Computed values

When Na2Al2SeS3 (C2) is calculated with GGA-PBEsol (remark: without LO-TO splitting), the top zone-centre optical mode is 447 cm⁻¹. We ran HSE06 hybrid DFT on V6CSb (R-3) and found that its N(E) within ~0.2 eV of E_F is 0.572 states/eV per atom. We ran HSE06 hybrid DFT on MoVTe4 (P-3m1) (+2% biaxial strain in the (0001) plane) and found that its magnetization M is 0.2 μ_B/atom. We ran r2SCAN meta-GGA on Pd3RuTe6 (Cm) and found that its N(E) within ~0.2 eV of E_F is 0.508 states/eV per atom. When a sheet of InGa2TeSe2 (+1% uniaxial strain in its plane, at right angles to a shortest lattice vector) is calculated with GGA-PBEsol, the average electron effective mass is 0.16 m₀. We ran HSE06 hybrid DFT on HfTiZr4Si4 (P4/m) (+1% biaxial strain in the (001) plane) and found that its calculated energy gap is 0.0 eV. When HfTaV2Ge2 (P4mm) is calculated with PBEsol+DMFT, the largest persistent d-electron local moment in the paramagnet is 0.125 μ_B, the maximum instantaneous local moment of a d shell is 1.818 μ_B and the quasiparticle mass enhancement is 1.135. When Ag2CuSnTe4 (Ama2) is calculated with r2SCAN meta-GGA, the N(E) within ~0.4 eV of E_F is 0.463 states/eV per atom and the relative energy E_rel (reference: I-42m ordering) is -0.200 meV/atom. When YbPd2Pt (P4/mmm) (+0.8% biaxial strain in the (001) plane) is calculated with r2SCAN meta-GGA, the a-axis lattice constant is 4.136 Å, the theoretical density is 14.18 g/cm3, the maximum first-shell Yb–neighbour separation r_max is 2.924 Å and the strain along the (001) plane normal is -0.965 %. When Ta2NbMo3 (I4/mmm) (I4/mmm order with 67% unlike pairs) is calculated with PET-OMat-S (machine-learned potential), the atomic volume is 17 Å³/atom. We ran MS-B86bl on BaPd2Sb2 (I4/mmm) (+3.6% uniaxial strain along [100], other dimensions held) and found that its N(E) within ~0.2 eV of E_F is 0.428 states/eV per atom, its strain energy per atom is 11.63 meV/atom and its axial stress under uniaxial loading (tensile positive) is 4.044 GPa. When Zr2Ti2Mo3N7 (R3m) is calculated with PET-OMat-S (machine-learned potential), the heat of formation is -1.1 eV per atom.